| Crystal | Space group | Method | Static dielectric constant used in AMSET | Effective POP energy [meV] |
|---|---|---|---|---|
| Al$_{2}$SiTe | I$\bar{4}$2d | phonons at Γ and the response to a field (r2SCAN) | 12.0 | 37 |